r2SCAN+rVV10 predicts that the reaction ZrCl4 → ZrCl3* + Cl* (dissociative adsorption) on bare β-Si3N4(0001) (A_cell = 1.50 nm²) (remark: other bonds change too; charges from the smooth valence density) has a Bader charge of the reacting Si atom at the transition state of 2.84 e, a Bader charge of the reacting N atom at the transition state of -2.11 e, a Bader charge of the reacting Zr atom at the transition state of 2.44 e and a Bader charge of the reacting Cl atom at the transition state of -0.63 e.
r2SCAN+rVV10 gives the etch step (*Si)3CF + HF(g) → (*Si)2CHF + *SiF (HF breaking the C-Si back bond) on fluorine-terminated 4H-SiC(000-1) with one C-F bond per top-layer C atom (A_cell = 0.98 nm²) (remark: on the hexagonally stacked one of this polytype's two terraces; other bonds change too; charges from the smooth valence density) a Bader charge of the reacting Si atom at the transition state of 2.70 e, a Bader charge of the reacting C atom at the transition state of -1.29 e, a Bader charge of the reacting F atom at the transition state of -0.76 e and a Bader charge of the reacting H atom at the transition state of 0.34 e.